Calculated properties

We ran PBEsol+DMFT on V2Pt3S4Se6 (P3m1) and found that its largest lasting moment of a d shell in the paramagnet is 1.406 μB, its largest instantaneous moment of a d shell is 2.109 μB and its mass enhancement of the quasiparticles is 2.192.
When Hf2NbVN4 (P-1) (80% unlike-species pairs, P-1 ordering) is calculated with DFT (PBEsol), the density of states within about 0.4 eV of the Fermi level is 0.283 states/eV per atom and the energy relative to the Cm order is -3.463 meV/atom.
When TaRh2Co (Ama2) is calculated with r2SCAN meta-GGA (remark: doubtful: the cells may be in different spin or electronic states, so their differences needn't come from the stated change), the volume is 13.6 Å³/atom.
We ran HSE06 hybrid DFT on MgLaNi2P2 (P-3m1) and found that its density of states within about 0.2 eV of the Fermi level is 0.337 states/eV per atom.